DFT results

BiSbSeTe₂ (Imm2); DFT (PBE); density of states within about 0.2 eV of the Fermi level: 0.648 states/eV per atom
LiNi₃Cu₃Sn (Amm2); AM05; volume: 12.1 Å³ per atom
HfC (P6₃/mmc), at 10 GPa; DFT (PBE); lattice constant a: 3.213 Å; lattice constant c: 5.701 Å; density: 12.41 g/cm³; mean distance to the nearest neighbour: 2.339 Å; mean distance from the Hf site to its 6 nearest neighbours: 2.339 Å; vs experiment: HfC (NaCl type, Fm-3m) at ambient pressure: density 12.6 g/cm³
SnGe₃Si₂N₈ (Imm2); PET-OMat-S (machine-learned potential); bulk modulus: 221 GPa